DFT results

rev-vdW-DF2 run on reaction Rh(C2H4)2(Cp)* → Rh(C2H4)2* + (Cp)* on Al/Rh-terminated RhAl(110) (remark: the saddle is mainly another motion than the bond's breaking) finished: breaking Rh-C bond distance at the TS = 2.13 Å, rigid-slab imaginary frequency at the first-order saddle point, given as a positive number = 39 1/cm, net atomic Bader charges summed over the adsorbate in the transition state = -0.20 e, ZPE(TS) − ZPE(reactant state) = -0.11 eV